Calculated properties

Task: estimate the DFT-r2SCAN result for Ir2ScSn2 (space group Pmmn).
Answer: shear modulus of elasticity 66.2 GPa, Young's modulus 173 GPa, Poisson's ratio σ 0.31, ρ 11.5 g/cm³, bulk modulus 152 GPa and AU 0.12